Computed values

1. bare (110)-oriented tantalum surface, surface Ta atom (bonded to 10 Ta, and to F of the adsorbate; level with the adsorbate-free surface's top heavy atom; one of 4 alike) beside reacted MoF6 (split into F4Mo (on Ta) and 2 × F (on Ta)), adsorption density 0.81 nm⁻²: r²SCAN ΔSCF on r²SCAN+rVV10 geometries (remark: its lab check passed, but had no case like this; other products may be lower) Ta 4f7/2 core-level binding energy (CLBE, Fermi-level reference, aligned to one measured peak) 22.10 eV, Ta 4f7/2 chemical shift referenced to the substrate's own Ta 4f7/2 line 0.53 eV, Ta 4f7/2 CLS in the initial-state approximation, relative to the substrate peak 0.66 eV, final-state (screening) contribution to the Ta 4f7/2 binding energy shift from the substrate line -0.13 eV
2. bare cubic TaN(100), distorted, surface Ta atom (bonded to 5 N, and to Sn of the adsorbate; 0.7 Å below the adsorbate-free surface's top heavy atom) beside reacted Sn(NMe2)4 (split into C6H18N3Sn (on Ta) and C2H6N (on Ta)), coverage 0.65 per nm²: r²SCAN ΔSCF on r²SCAN+rVV10 geometries (remark: its lab check passed, but had no case like this; the thin slab distorts; the surface is metastable, as it has a lower form; the slab is probably too thin, so it may be 0.4 eV off; its calibration, in a metal, may not carry over; other products may be lower) Ta 4f7/2 core-level binding energy (CLBE, Fermi-level reference, aligned to one measured peak) 23.78 eV